DFT results

Calculations on the (110) surface of anatase HfO₂ (8.4-Å-thick slab) with LDA yield a calculated smallest direct gap of 3.793 eV. As measured, bulk HfO2 (phase not stated) has a smallest direct gap of 5.9 eV.
Calculations on a neutral Ti vacancy (4-fold site) in Ti8CN4 (R-3m) (26-atom cell) with PBEsol yield a density of states within about 0.4 eV of the Fermi level of 0.505 states/eV per atom.